Calculated properties

gas-phase reaction Ru(CH₂CHCH₂)₂(cod) + AlCl₃ → Ru(CH₂CHCH₂)Cl(cod) + Al(CH₂CHCH₂)Cl₂, cod: 1,5-cyclooctadiene; ωB97X-D3(BJ); reacting Ru-C bond length in reactant 1: 2.17 Å; Ru–C Mayer bond order in the first reactant (reacting bond): 1.85; first reactant's Hirshfeld charge on ruthenium: 0.40 e; length of the reacting Al–Cl bond in the second reactant: 2.07 Å; MBO(Al–Cl) for the reacting bond in the second reactant: 1.27; Hirshfeld (stockholder) charge of aluminum in the second reactant: 0.54 e
transition state of the gas-phase ligand exchange Ru(C2H5)Cp(CO)2 + TiCl4 → RuCpCl(CO)2 + Ti(C2H5)Cl3, on the singlet potential energy surface; ωB97X-D3(BJ); Ru-C distance (breaking bond): 2.99 Å; Mayer bond index of the breaking Ru···C bond: 0.16; Ti-Cl distance (breaking bond): 2.42 Å; Mayer bond index of the breaking Ti···Cl bond: 0.69; forming Ru–Cl bond length: 3.04 Å; Mayer bond order of the forming Ru-Cl bond: 0.25
product complex of the gas-phase reaction Ru(C2H5)Cp(CO)2 + SiH(OSiH3)3 → RuH(C2H5)(CO)2 + Si(OSiH3)3(cyclo[CHCHCHCHCH]), singlet; second reactant: a molecular model of a hydride; surface modeled: silica; ωB97X-D3(BJ); d(Ru–C) for the bond broken by the reaction: 2.40 Å; Ru-C Mayer bond order (bond broken by the reaction): 0.81; d(Si–H) for the bond broken by the reaction: 4.15 Å; Si-H Mayer bond order (bond broken by the reaction): 0.00; Ru-H internuclear distance for the bond formed in going from reactants to products: 1.59 Å; Mayer bond order of the new Ru–H bond made by the reaction: 0.85